First-principles data

compound  symmetry  case  functional  substitution energy E_sub [eV]
C  Ia-3  Sn substituting for C, 1 in 32  SevenNet-0 (machine-learned potential)  6.0
AgPAsI  No. 25  sulfur incorporated on the arsenic sublattice (SAs), 1 in every 8 substituted  PET-OMAD-S (machine-learned potential)  -0.6